A F interstitial next to a P dopant on a N site (F_i–P_N) in gallium nitride (charge 0, spin 1/2, about Cs symmetry, nucleus: Ga with 3 N at 1.91 to 1.93 Å and 1 P at 2.27 Å, 2.27 Å from the atom with the most spin) was studied in PBEsol on HSE06 geometries (remark: this charge is never the stable one; the isotropic part lacks core polarization), where its isotropic hf interaction constant a of ⁶⁹Ga equals 133 MHz and its dipolar hyperfine coupling T(⁶⁹Ga) (A∥ = A_iso + 2T) equals 50.2 MHz. Within DD-PBE0 on HSE06 geometries, an Os dopant on a Ga site (Os_Ga) in monoclinic IGZO (P2/m, monoclinic) (Ga and Zn ordered in rows, charge +2, spin 1/2, about Cs symmetry, nucleus: Ga with 4 O at 1.87 to 1.93 Å, 3.19 Å from the atom with the most spin) (remark: the isotropic part lacks core polarization) is found to have an isotropic hf interaction constant a of ⁶⁹Ga of -10.3 MHz and a dipolar hyperfine coupling T(⁶⁹Ga) (A∥ = A_iso + 2T) of 0.34 MHz. An O monovacancy next to a N dopant on an O site (V_O–N_O) in monoclinic gallium oxide (charge +2, spin 1/2, on the O site with 4 Ga at a mean 2.01 Å and the O site with 3 Ga at a mean 1.87 Å, about C1 symmetry, nucleus: Ga with 4 O at 1.83 to 1.87 Å, 3.33 Å from the atom with the most spin) was studied in HSE06 (remark: the isotropic part lacks core polarization), where its isotropic hf interaction constant a of ⁶⁹Ga equals -7.33 MHz and its dipolar hyperfine coupling T(⁶⁹Ga) (A∥ = A_iso + 2T) equals 0.43 MHz.